With ωB97X-D3(BJ), we obtain for the pre-reactive complex of the gas-phase protonolysis reaction MoOCl4 + CH3C(O)OH -> MoO(CH3C(O)O)Cl3 + HCl (spin multiplicity 1) a r(H–Cl) for the bond made in the reaction of 2.14 angstrom and a Mayer bond index of the H-Cl bond that the reaction creates of 0.12.
With ωB97X-D3(BJ), we obtain for an intermediate of the gas-phase protolysis PtCl2(CO)2 + CH3C(O)OH → Pt(CH3C(O)O)Cl(CO)2 + HCl (spin singlet, having only the reactant's H-O and the product's Pt-O among the reacting bonds) a r(H–Cl) for the bond made in the reaction of 1.73 angstrom and a Mayer bond index of the H-Cl bond that the reaction creates of 0.37.
Calculations on the pre-reaction complex of the gas-phase protolysis Ta(CH3)3Cl2 + CH3OH → Ta(CH3O)(CH3)3Cl + HCl (spin multiplicity 1) with ωB97X-D3(BJ) yield a r(H–Cl) for the bond made in the reaction of 3.28 angstrom and a Mayer bond index of the H-Cl bond that the reaction creates of 0.00.
Calculations on the transition state for the gas-phase protolysis reaction WO2(OH)Cl + H2O → WO2(OH)2 + HCl (singlet pathway) with ωB97X-D3(BJ) yield a H···Cl separation in the nascent bond of 1.49 angstrom and a Mayer bond order between the bond-forming H and Cl atoms of 0.60.
Calculations on the reactant complex of the gas-phase protolysis Ta(CH3O)Cl4 + CH3OH → Ta(CH3O)2Cl3 + HCl (singlet) with ωB97X-D3(BJ) yield a r(H–Cl) for the bond made in the reaction of 2.46 angstrom and a Mayer bond index of the H-Cl bond that the reaction creates of 0.03.
Calculations on the protolytic elimination of HCl from BHCl2 + H2 to form BH2Cl in the gas phase with ωB97X-D3(BJ) yield a r(H–Cl) for the bond formed in the second product of 1.28 angstrom and a Mayer's bond order for the new hydrogen-chlorine bond in the second-listed product of 0.99.
With ωB97X-D3(BJ), we obtain for the pre-reaction complex of the gas-phase protolysis Mo(OH)2Cl3 + H2O → Mo(OH)3Cl2 + HCl (S = 1/2) a r(H–Cl) for the bond made in the reaction of 2.66 angstrom and a Mayer bond index of the H-Cl bond that the reaction creates of 0.04.
With ωB97X-D3(BJ), we obtain for the pre-reaction complex of the gas-phase protolysis CuCl + HBr → CuBr + HCl (spin multiplicity 1) a r(H–Cl) for the bond made in the reaction of 4.80 angstrom and a Mayer bond index of the H-Cl bond that the reaction creates of 0.00.
Calculations on the pre-reaction complex of the gas-phase protolysis IrCl3 + HCOOH → Ir(HCOO)Cl2 + HCl (triplet spin state) with ωB97X-D3(BJ) yield a r(H–Cl) for the bond made in the reaction of 1.93 angstrom and a Mayer bond index of the H-Cl bond that the reaction creates of 0.23.
Calculations on the pre-reaction complex of the gas-phase protolysis MoCl4 + CH3SH → Mo(CH3S)Cl3 + HCl (triplet spin state) with ωB97X-D3(BJ) yield a r(H–Cl) for the bond made in the reaction of 3.15 angstrom and a Mayer bond index of the H-Cl bond that the reaction creates of 0.00.
Calculations on the transition state for the gas-phase protolysis reaction Ta(CH3)3Cl2 + PH3 → Ta(CH3)3(PH2)Cl + HCl (singlet pathway) with ωB97X-D3(BJ) yield a H···Cl separation in the nascent bond of 1.44 angstrom and a Mayer bond order between the bond-forming H and Cl atoms of 0.61.
Calculations on the transition state for the gas-phase protolysis reaction PtHCl(CO)2 + H2 → PtH2(CO)2 + HCl (singlet pathway) with ωB97X-D3(BJ) yield a H···Cl separation in the nascent bond of 1.80 angstrom and a Mayer bond order between the bond-forming H and Cl atoms of 0.26.
With ωB97X-D3(BJ), we obtain for the protolytic elimination of HCl from SiCl4 + CH3SH to form SiCl3SCH3 in the gas phase a r(H–Cl) for the bond formed in the second product of 1.28 angstrom and a Mayer's bond order for the new hydrogen-chlorine bond in the second-listed product of 0.99.